Computed values

| formula | case | theory | remark | Gibbs energy of reaction at 25 °C [kJ/mol] | electronic energy of reaction [kJ/mol] |
|---|---|---|---|---|---|
| the aqueous reaction H2O + Hf(NH2)3(NHHf(NH2)3) → Hf(NH2)4 + Hf(OH)(NH2)3 | undissociated molecules at 1 mol/L in pure water, no explicit solvent | ωB97M-V/SMD//B3LYP-D4 | checked against only a few measurements | -55.7 | -48.3 |